First-principles data

When rhombohedral silver bismuth telluride (AgBiTe$_{2}$) [#166] is calculated with LDA (VWN), the D(E) averaged from about 0.2 eV below to about 0.2 eV above E$_{F}$ is 0.196 states/eV per atom and the mean carrier speed at the Fermi energy is 5.897 10⁵ m/s.
We ran MS-B86bl on MgTaCo2 [P4/mmm] (-0.8% biaxial strain in the (001) plane) and found that its D(E) averaged from about 0.2 eV below to about 0.2 eV above E$_{F}$ is 0.504 states/eV per atom, its mean carrier speed at the Fermi energy is 3.777 10⁵ m/s, its spin polarization near the Fermi level is 46.33 % and its max. atomic spin moment m$_{s}$ is 0.911 μ_B.
We ran DFT-PBEsol on trigonal Pd$_{2}$Cd$_{3}$ [#164] and found that its D(E) averaged from about 0.2 eV below to about 0.2 eV above E$_{F}$ is 0.380 states/eV per atom, its G$_{Hill}$ is 24.21 GPa, its VRH Young's modulus is 67.29 GPa, its elastic stiffness coefficient c$_{11}$ is 137.3 GPa, its elastic stiffness coefficient c$_{12}$ is 91.14 GPa and its elastic stiffness coefficient c$_{13}$ is 67.04 GPa.
When orthorhombic BaSrCuSb$_{2}$ [#36] is calculated with DFT-HSE06, the D(E) averaged from about 0.2 eV below to about 0.2 eV above E$_{F}$ is 0.510 states/eV per atom.
We ran DFT-HSE06 on cubic Al$_{2}$ScZn [#216] (in the Mg$_{2}$ScZn lattice) (remark: doubtful) and found that its D(E) averaged from about 0.2 eV below to about 0.2 eV above E$_{F}$ is 0.740 states/eV per atom and its mean carrier speed at the Fermi energy is 6.297 10⁵ m/s.
We ran DFT-HSE06 on orthorhombic Zr$_{2}$NbNi$_{2}$ [#71] and found that its D(E) averaged from about 0.2 eV below to about 0.2 eV above E$_{F}$ is 0.856 states/eV per atom.
We ran DFT-PBEsol on Mg2Pb3 [R-3m] (+1.2% shear strain between [0001] and [11-20]) and found that its D(E) averaged from about 0.2 eV below to about 0.2 eV above E$_{F}$ is 0.503 states/eV per atom, its strain-induced change in total energy is -0.076 meV atom⁻¹ and its stress in shear is -0.024 GPa.
We ran OFR2 on tetragonal TaAu$_{3}$Zn$_{2}$ [#123] and found that its D(E) averaged from about 0.2 eV below to about 0.2 eV above E$_{F}$ is 0.344 states/eV per atom.
When orthorhombic AuSn [#62] is calculated with DFT-r2SCAN, the D(E) averaged from about 0.2 eV below to about 0.2 eV above E$_{F}$ is 0.418 states/eV per atom.
We ran DFT-PBEsol on tetragonal MgSc$_{2}$Ga [#123] and found that its D(E) averaged from about 0.2 eV below to about 0.2 eV above E$_{F}$ is 0.863 states/eV per atom, its mean carrier speed at the Fermi energy is 2.839 10⁵ m/s, its G$_{Hill}$ is 34.20 GPa, its VRH Young's modulus is 87.77 GPa, its elastic stiffness coefficient c$_{11}$ is 128.0 GPa and its elastic stiffness coefficient c$_{12}$ is 11.34 GPa.
We ran r2SCAN+rVV10 on monoclinic TiCr$_{5}$ [#12] (-0.8% equibiaxial strain in (010)) and found that its D(E) averaged from about 0.2 eV below to about 0.2 eV above E$_{F}$ is 0.617 states/eV per atom.
We ran DFT-r2SCAN on tetragonal HfPt$_{8}$ [#139] and found that its D(E) averaged from about 0.2 eV below to about 0.2 eV above E$_{F}$ is 0.880 states/eV per atom.
We ran DFT (LDA) on In4NPAs2 [R3m] (+1% uniaxial strain along [1-100]) and found that its D(E) averaged from about 0.2 eV below to about 0.2 eV above E$_{F}$ is 0.096 states/eV per atom, its strain-induced change in total energy is 0.525 meV atom⁻¹ and its uniaxial stress σ (positive in tension) is 0.720 GPa.
We ran DFT-r2SCAN on trigonal B$_{4}$N$_{2}$PAs [#156] (under +1.5% shear between [11-20] and [0001]) and found that its D(E) averaged from about 0.2 eV below to about 0.2 eV above E$_{F}$ is 0.041 states/eV per atom, its strain-induced change in total energy is 0.983 meV atom⁻¹ and its stress in shear is 2.270 GPa.
We ran DFT-HSE06 on tetragonal In$_{2}$YSi$_{2}$ [#139] and found that its D(E) averaged from about 0.2 eV below to about 0.2 eV above E$_{F}$ is 0.443 states/eV per atom.
When monoclinic Sn$_{2}$Cd$_{2}$STe$_{2}$Se [#6] is calculated with vdW-DF2, the D(E) averaged from about 0.2 eV below to about 0.2 eV above E$_{F}$ is 0.203 states/eV per atom.